Simulation summary

tetragonal Mg2SnSiN4 (I-42m, tetragonal), +0.5% uniaxial strain along [001] by vdW-DF2 -> median photon energy of the optical transitions 7.173 eV
trigonal Ga6P2AsSb3 (P3m1, trigonal) by rMGGAC -> median photon energy of the optical transitions 4.544 eV
monoclinic ruthenium tetroxide (C2/c, monoclinic), at 1.5 GPa by HLE17 -> median photon energy of the optical transitions 3.949 eV
orthorhombic MgInH5 (Immm, orthorhombic) by MS0 -> median photon energy of the optical transitions 6.228 eV
trigonal HfSn4S4Se6 (P3m1, trigonal), -1% biaxial strain in the (0001) plane by rev-vdW-DF2 -> median photon energy of the optical transitions 3.873 eV, total energy per atom referenced to zero strain 2.124 meV/atom, ⟨σ∥⟩ (tension positive) -1.346 GPa
orthorhombic In2GaAlN4 (Amm2, orthorhombic) by DFT (PBEsol) -> median photon energy of the optical transitions 5.749 eV
trigonal InSiTe3 (P-31m, trigonal) by r2SCAN+D3(BJ) -> median photon energy of the optical transitions 3.612 eV
tetragonal Zn2Cd2SSe3 (P-421m, tetragonal) by WC -> median photon energy of the optical transitions 4.878 eV